{"formula": "TmRu2Ge2", "sg": "I4/mmm", "xc": "r2SCAN", "450 nm reflectance [%]": 41, "550 nm reflectance [%]": 43, "633 nm reflectance [%]": 47, "650 nm reflectance [%]": 46}
{"formula": "TiZnSb", "sg": "P4/nmm", "xc": "r2SCAN", "450 nm reflectance [%]": 47, "550 nm reflectance [%]": 45, "633 nm reflectance [%]": 49, "650 nm reflectance [%]": 49}
{"formula": "Pd8ZnSb2", "sg": "Immm", "xc": "r2SCAN", "450 nm reflectance [%]": 55, "550 nm reflectance [%]": 60, "633 nm reflectance [%]": 63, "650 nm reflectance [%]": 64}
{"formula": "SrPdPtAl2", "sg": "P4/nmm", "xc": "r2SCAN", "450 nm reflectance [%]": 63, "550 nm reflectance [%]": 63, "633 nm reflectance [%]": 68, "650 nm reflectance [%]": 68}